ScSbS2 in C2/c
functional: PBEsol
volume: 23 Å³/atom

Sr₃Zn₂O₅ in Immm, orthorhombic
functional: PBEsol
formation energy: -2.2 eV/atom

Ag2Br3Cl in Pm
functional: HSE06+D3(BJ)
formation energy: -0.4 eV/atom

Ag₅Cu₃ in P4/mmm, tetragonal, +0.75% [110] uniaxial strain
functional: EAM (force field)
remark: without LO-TO splitting
highest zone-center phonon frequency: 232 cm-1

Zn₅Sn₃Se₈ in R3̄m, rhombohedral
functional: r2SCAN
density of states within about 0.4 eV of the Fermi level: 0.139 states/eV per atom

Mg₂Cd₃SSe₄ in R3m, rhombohedral
functional: r2SCAN
mean electron effective mass: 0.15 m_e

InAlB₂N₄ in Pm, monoclinic
functional: vdW-DF-cx
mean electron effective mass: 0.37 m_e

InAl₂NAs₂ in P3m1, trigonal
functional: PBEsol
lowest optical phonon at the zone centre (negative if imaginary): 51.94 cm⁻¹

Mn₈B₃C in P422, tetragonal
functional: HSE06
volume: 8 Å³/atom

Mo₃SnS₇Se in P3m1, trigonal
functional: rVV10
remark: without LO-TO splitting
highest zone-center phonon frequency: 420 cm-1

KLaZr₂O₆ in P4/mmm, tetragonal
functional: r2SCAN
remark: doubtful: two programs disagree under PBEsol
hole mass (harmonic mean over directions): 1.391 m_e

Mg₂Si in P6̄2m, hexagonal
functional: PBEsol
elastic constant C33: 102.3 GPa
elastic constant C44: 32.34 GPa
Poisson's ratio (Hill average): 0.247
longitudinal speed of sound in a polycrystal: 7.056 km/s
transverse speed of sound in a polycrystal: 4.092 km/s
elastic Debye temperature: 504.0 K
lab value: Mg2Si (Fm-3m): Poisson's ratio = 0.18, Debye temperature = 450 K (300 K)

RbTlAu₂I₄ in I222, orthorhombic
functional: rev-vdW-DF2
elastic Debye temperature: 71.04 K

KRbMg₂Ag₂Te₄ in C222, orthorhombic
functional: PBEsol+D3(BJ)
highest zone-centre vibration of the computed cell: 268.4 cm⁻¹

Ga₄As₃Bi in P4̄3m, cubic
functional: r2SCAN
shear modulus (Hill average): 38.28 GPa
Young's modulus (Hill average): 95.07 GPa
elastic constant C11: 96.74 GPa
elastic constant C12: 43.61 GPa
elastic constant C44: 48.90 GPa
Poisson's ratio (Hill average): 0.242

2H-BaNiO₃, -1% [0001] uniaxial strain
functional: HISS+SOC
remark: without LO-TO splitting
highest zone-center phonon frequency: 704 cm-1